HSE06 on r2SCAN geometries gives a-In-Zn-O (cation ratio In:Zn = 1:5) (defect-free) (remark: such values missed their lab check, which had only other elements; a learned potential made the glass) an average absolute indium-115 quadrupole coupling constant C_Q (mean of 6 quenched samples) of 193 MHz, a site-averaged absolute QCC (C_Q) of In-115, minimum among 6 quenched structures of 150 MHz, a ¹¹⁵In NMR quadrupolar coupling C_Q (mean absolute value, maximum over 6 melt-quench models) of 222 MHz and a 1σ scatter of the mean quadrupole coupling constant magnitude C_Q of ¹¹⁵In over 6 quenched samples of 25 MHz.